With MS0, we obtain for Te substituting for Ge (4-fold site) in monoclinic CaGe2O5 (site fraction 1/8) a calculated widest gap near the Fermi level of 2.492 eV and a calculated gap between filled and empty levels of 2.492 eV.
Calculations on Al substituting for In in ZrIr2In (I4/mmm) (1 in 8) with PBEsol yield a density of states within about 0.4 eV of the Fermi level of 0.261 states/eV per atom.
Calculations on the (110) facet of HgSb2 (#141) (d_slab = 8.2 Å) with rMS-RPBEl (remark: doubtful: it includes the strain energy of another functional's geometry) yield a surface energy of 0.05 J/m2.
With LDA, we obtain for Sb substituting for Si in HfGe2SiO8 (Pm) (1 in 4) a calculated widest gap near the Fermi level of 1.292 eV and a calculated gap between filled and empty levels of 0.000 eV.